Simulation summary

Crystal, Symmetry, Functional, Pd-site bond length averaged over the 8 nearest neighbours [Å]
PdAg3Sn4, P2/m, DFT (PBEsol), 2.747